GdAuAs2 [Pnma] by r2SCAN => band centre from the Fermi level (filled shells, As 4s) -10.97 eV, electrons per atom (filled shells, As 4p) 3.6, band centre from the Fermi level (filled shells, As 4p) -3.12 eV
CsSn2Br5 [I4/mcm], Sn-119 Moessbauer spectrometry by r2SCAN+rVV10 => isomer shift against CaSnO3 or SnO2 (Sn) 3.94 mm/s, quadrupole splitting (Sn) -1.18 mm/s, field gradient Vzz (Sn) 13.3 ×10²¹ V/m², field gradient's asymmetry (Sn) 0.66